## TiLu2O5 in C2/c, monoclinic, n-type carriers
r²SCAN + spin-orbit coupling results
Seebeck coefficient at 900 K and a carrier concentration of 1e+18 cm⁻³: -825 μV K⁻¹
Seebeck coefficient at 900 K and a carrier concentration of 1e+19 cm⁻³: -627 μV K⁻¹
Seebeck coefficient at 900 K and a carrier concentration of 1e+20 cm⁻³: -428 μV K⁻¹
Seebeck coefficient at 900 K and a carrier concentration of 1e+21 cm⁻³: -231 μV K⁻¹

## Ba4Bi2O9 in P-1, electrons
r²SCAN + spin-orbit coupling results
Seebeck coefficient at 900 K and a carrier concentration of 1e+18 cm⁻³: -627 μV K⁻¹
Seebeck coefficient at 900 K and a carrier concentration of 1e+19 cm⁻³: -430 μV K⁻¹
Seebeck coefficient at 900 K and a carrier concentration of 1e+20 cm⁻³: -238 μV K⁻¹
Seebeck coefficient at 900 K and a carrier concentration of 1e+21 cm⁻³: -70 μV K⁻¹

## Au2BaP4 in Fddd, orthorhombic, n-type carriers
HSE06 + spin-orbit coupling results
Seebeck coefficient at 900 K and a carrier concentration of 1e+18 cm⁻³: 22 μV K⁻¹
Seebeck coefficient at 900 K and a carrier concentration of 1e+19 cm⁻³: -429 μV K⁻¹
Seebeck coefficient at 900 K and a carrier concentration of 1e+20 cm⁻³: -294 μV K⁻¹
Seebeck coefficient at 900 K and a carrier concentration of 1e+21 cm⁻³: -124 μV K⁻¹

## SiSeS in C2/m, monoclinic, n-type carriers
r²SCAN + spin-orbit coupling results
Seebeck coefficient at 900 K and a carrier concentration of 1e+18 cm⁻³: -666 μV K⁻¹
Seebeck coefficient at 900 K and a carrier concentration of 1e+19 cm⁻³: -468 μV K⁻¹
Seebeck coefficient at 900 K and a carrier concentration of 1e+20 cm⁻³: -273 μV K⁻¹
Seebeck coefficient at 900 K and a carrier concentration of 1e+21 cm⁻³: -111 μV K⁻¹

## TiCaTeO6 in P312, trigonal, n-type carriers
r²SCAN + spin-orbit coupling results
Seebeck coefficient at 900 K and a carrier concentration of 1e+18 cm⁻³: -660 μV K⁻¹
Seebeck coefficient at 900 K and a carrier concentration of 1e+19 cm⁻³: -462 μV K⁻¹
Seebeck coefficient at 900 K and a carrier concentration of 1e+20 cm⁻³: -268 μV K⁻¹
Seebeck coefficient at 900 K and a carrier concentration of 1e+21 cm⁻³: -98 μV K⁻¹

## bismuth disulfide (BiS2) in C2/m, monoclinic, mobile holes (h⁺)
r²SCAN + spin-orbit coupling results
remark: The undoped crystal's own electrons and holes change the coefficient by 10 μV/K or more up to 10¹⁸ per cm³ at 900 K, and the second set's often at heavier doping and lower temperature too. Those values hang on the gap, and on giving electrons and holes the same relaxation time. r2SCAN usually makes a gap too narrow. HSE06 gives these bands a gap of 1.47 eV
Seebeck coefficient at 900 K and a carrier concentration of 1e+18 cm⁻³: 449 μV K⁻¹
Seebeck coefficient at 900 K and a carrier concentration of 1e+19 cm⁻³: 597 μV K⁻¹
Seebeck coefficient at 900 K and a carrier concentration of 1e+20 cm⁻³: 405 μV K⁻¹
Seebeck coefficient at 900 K and a carrier concentration of 1e+21 cm⁻³: 210 μV K⁻¹

## CaAlF5 in P21/c, electrons
r²SCAN + spin-orbit coupling results
Seebeck coefficient at 900 K and a carrier concentration of 1e+18 cm⁻³: -565 μV K⁻¹
Seebeck coefficient at 900 K and a carrier concentration of 1e+19 cm⁻³: -368 μV K⁻¹
Seebeck coefficient at 900 K and a carrier concentration of 1e+20 cm⁻³: -182 μV K⁻¹

## Hf2TeS6 in C2/m, holes
r²SCAN + spin-orbit coupling results
remark: The undoped crystal's own electrons and holes change the coefficient by 10 μV/K or more up to 10¹⁸ per cm³ at 900 K, and the second set's often at heavier doping and lower temperature too. Those values hang on the gap, and on giving electrons and holes the same relaxation time. r2SCAN usually makes a gap too narrow. HSE06 gives these bands a gap of 1.75 eV
Seebeck coefficient at 900 K and a carrier concentration of 1e+18 cm⁻³: 719 μV K⁻¹
Seebeck coefficient at 900 K and a carrier concentration of 1e+19 cm⁻³: 530 μV K⁻¹
Seebeck coefficient at 900 K and a carrier concentration of 1e+20 cm⁻³: 332 μV K⁻¹
Seebeck coefficient at 900 K and a carrier concentration of 1e+21 cm⁻³: 138 μV K⁻¹

## cubic zirconium vanadate in Pa-3, cubic, n-type carriers
HSE06 + spin-orbit coupling results
Seebeck coefficient at 900 K and a carrier concentration of 1e+18 cm⁻³: -715 μV K⁻¹
Seebeck coefficient at 900 K and a carrier concentration of 1e+19 cm⁻³: -516 μV K⁻¹
Seebeck coefficient at 900 K and a carrier concentration of 1e+20 cm⁻³: -320 μV K⁻¹
Seebeck coefficient at 900 K and a carrier concentration of 1e+21 cm⁻³: -138 μV K⁻¹

## SnTiCa2Si2O10 in P-1, triclinic, n-type carriers
r²SCAN + spin-orbit coupling results
remark: The electrons are so heavy that they may hop rather than move in bands, which the calculation assumes
Seebeck coefficient at 900 K and a carrier concentration of 1e+18 cm⁻³: -787 μV K⁻¹
Seebeck coefficient at 900 K and a carrier concentration of 1e+19 cm⁻³: -589 μV K⁻¹
Seebeck coefficient at 900 K and a carrier concentration of 1e+20 cm⁻³: -390 μV K⁻¹
Seebeck coefficient at 900 K and a carrier concentration of 1e+21 cm⁻³: -184 μV K⁻¹

## SmCdGa in P-62m, holes
HSE06 hybrid DFT results
Seebeck coefficient at 900 K and a carrier concentration of 1e+18 cm⁻³: -24 μV K⁻¹
Seebeck coefficient at 900 K and a carrier concentration of 1e+19 cm⁻³: -24 μV K⁻¹
Seebeck coefficient at 900 K and a carrier concentration of 1e+20 cm⁻³: -21 μV K⁻¹
Seebeck coefficient at 900 K and a carrier concentration of 1e+21 cm⁻³: 32 μV K⁻¹

## BiSrF7 in P2_1/m, monoclinic, n-type carriers
HSE06 + spin-orbit coupling results
Seebeck coefficient at 900 K and a carrier concentration of 1e+18 cm⁻³: -628 μV K⁻¹
Seebeck coefficient at 900 K and a carrier concentration of 1e+19 cm⁻³: -430 μV K⁻¹
Seebeck coefficient at 900 K and a carrier concentration of 1e+20 cm⁻³: -238 μV K⁻¹
Seebeck coefficient at 900 K and a carrier concentration of 1e+21 cm⁻³: -78 μV K⁻¹

## cristobalite-like GeSe2 in I-42d, holes
r²SCAN + spin-orbit coupling results
Seebeck coefficient at 900 K and a carrier concentration of 1e+18 cm⁻³: 752 μV K⁻¹
Seebeck coefficient at 900 K and a carrier concentration of 1e+19 cm⁻³: 554 μV K⁻¹
Seebeck coefficient at 900 K and a carrier concentration of 1e+20 cm⁻³: 362 μV K⁻¹
Seebeck coefficient at 900 K and a carrier concentration of 1e+21 cm⁻³: 187 μV K⁻¹

## CsBi2Br7 in P-1, electrons
r²SCAN + spin-orbit coupling results
Seebeck coefficient at 900 K and a carrier concentration of 1e+18 cm⁻³: -720 μV K⁻¹
Seebeck coefficient at 900 K and a carrier concentration of 1e+19 cm⁻³: -522 μV K⁻¹
Seebeck coefficient at 900 K and a carrier concentration of 1e+20 cm⁻³: -322 μV K⁻¹
Seebeck coefficient at 900 K and a carrier concentration of 1e+21 cm⁻³: -109 μV K⁻¹

## Bi3AsTe3 in P2_1/m, monoclinic, mobile holes (h⁺)
HSE06 + spin-orbit coupling results
Seebeck coefficient at 900 K and a carrier concentration of 1e+18 cm⁻³: -113 μV K⁻¹
Seebeck coefficient at 900 K and a carrier concentration of 1e+19 cm⁻³: -111 μV K⁻¹
Seebeck coefficient at 900 K and a carrier concentration of 1e+20 cm⁻³: -87 μV K⁻¹
Seebeck coefficient at 900 K and a carrier concentration of 1e+21 cm⁻³: 92 μV K⁻¹

## MoLa2O6 in I-42m, tetragonal, n-type carriers
r²SCAN + spin-orbit coupling results
Seebeck coefficient at 900 K and a carrier concentration of 1e+18 cm⁻³: -850 μV K⁻¹
Seebeck coefficient at 900 K and a carrier concentration of 1e+19 cm⁻³: -652 μV K⁻¹
Seebeck coefficient at 900 K and a carrier concentration of 1e+20 cm⁻³: -453 μV K⁻¹
Seebeck coefficient at 900 K and a carrier concentration of 1e+21 cm⁻³: -253 μV K⁻¹